DFT results

formula	space group	case	theory	result
Ta5AuS	F-43m	neutral S interstitial, 28-atom cell, from the pure elements	PET-OMat-S (machine-learned potential)	defect formation enthalpy ΔH_f -0.69 eV
B3N2As	C2/m	(100) surface, 10.8 Å film	DFT-PBE	density of states N(E) averaged over approximately E_F ± 0.2 eV 0.103 states/eV per atom